Simulation summary

silver thioarsenate (110) [Pmn2_1] on hafnium oxide (101) [P4_2/nmc]
functional: r2SCAN+rVV10
work of separation: 0.49 J/m^2
shortest distance across the interface: 2.33 Å
interface dipole potential step ΔV: -0.15 eV

a-Hf0.7Si0.3O2/silicon (001) gate stack
functional: r2SCAN with dielectric-dependent hybrid r2SCAN band edges
remark: a learned potential made the glass; doubtful; this method failed its lab check
CBM of the insulator above the VBM of the semiconductor: 2.98 eV

Be(0001) on MoB2(10−14) (rhombohedral MoB2 structure)
functional: r2SCAN+rVV10
work of separation: 3.31 J/m^2
work of adhesion (limited to the metal's work of cohesion): 3.31 J/m^2
angle of contact: 49 degrees
interfacial spacing d: 1.54 Å

Fm-3m Rh(100) on F-43m BN(110)
functional: r2SCAN+rVV10
remark: this method failed a lab check: work of separation
work of separation: 2.37 J/m^2

TaNi2 in contact with silicon (111)
functional: DFT-r2SCAN
interface energy per unit area: -0.23 J/m^2

β-Al0.75In0.5Ga0.75O3/β-Al0.25In0.25Ga1.5O3 heterojunction, coherently strained to (010)-oriented β-Al0.25In0.25Ga1.5O3
functional: a dielectric-dependent hybrid + SOC
remark: this method failed a lab check: barrier for holes
valence-band edge of the first layer above that of the second layer: 0.000 eV

a-Hf0.9Y0.1O1.19N0.51/4H-SiC gate stack
functional: DFT-r2SCAN
remark: a learned potential made the glass
gate dielectric density: 9.063 g/cm^3
insulator ε∞: 5.039

Ti2AlN (0001) [P6_3/mmc] on Si3Ge (112) [P-4m2] [diamond structure (110)]
functional: r2SCAN+rVV10
shortest distance across the interface: 2.47 Å
interface dipole potential step ΔV: 0.13 eV

Tl on AlGaN2(10-10)
functional: r2SCAN with HSE06 band edges
remark: this method failed its lab check
n-type SBH: 2.12 eV
p-type SBH: 2.06 eV

magnesium bismuthate (110) [P4_2/mnm]/barium titanate (110) [P4mm] heterojunction
functional: r2SCAN+rVV10 with HSE06 band edges
valence-band edge of the film above that of the substrate: -0.40 eV
conduction-band edge of the film above that of the substrate: -2.61 eV

TiAlN2 (001) [P4/mmm] [rock salt (100)] on cadmium sulfide (10-10) [P6_3mc]
functional: r2SCAN+rVV10 with HSE06 band edges
remark: this method failed a lab check: a barrier's change between two metals on one substrate
n-type SBH: 0.11 eV
p-type SBH: 2.08 eV

a-Zr0.7Ta0.3O2.15/SiGe3 gate stack
functional: dielectric-dependent PBE0
remark: a learned potential made the glass; this method failed its lab check
calculated Eg of the dielectric: 5.617 eV